Simulation summary

Sc2RhZn (Fm-3m, #225) by r2SCAN → density of electronic states g(E) within roughly 0.2 eV on either side of the Fermi level 0.559 states/eV per atom, average electron speed at the Fermi level 5.752 10⁵ m/s
OsRuP4 (P2/m, #10) by r²SCANh → calculated Eg^dir 1.766 eV
Zn4S3Se (R3m, #160) by r2SCAN → cell volume per atom 20.3 Å³/atom
NbPtMo2S8 (P-6m2, #187) by rVV10 → cell volume per atom 19.3 Å³/atom
Ti2VSi3 (Amm2, #38) by HSE06 → calculated energy gap 0.00 eV
SrMgSe2 (R-3m, #166), (0001) plane strained biaxially by +1.5% by vdW-DF3-opt1 → cell volume per atom 25.3 Å³/atom
BeZn3TeS3 (R3m, #160) by PBEsol+D3(BJ) → average electron effective mass 0.22 m_e
SiGe (P63mc, #186) by GW (G₀W₀@r²SCAN) → calculated energy gap 1.15 eV; vs measured: Si0.5Ge0.5 (alloy, amorphous): optical gap = 1.43 eV (film, hydrogenated a-Si,Ge:H, about 50 at.% Ge, magnetron sputtered, Tauc plot)
YMn2GeSi (I4mm) by PBEsol → formation enthalpy -0.60 eV/atom
Sr2NBr (R3m, #160) by GLLB-SC (remark: doubtful) → mh* (harmonic average over directions) 4.262 m_e
VMnGa (I4mm, #107) by LAK → formation enthalpy 0.06 eV/atom
InGeS (P4/nmm) by HSEsol → calculated energy gap 0.00 eV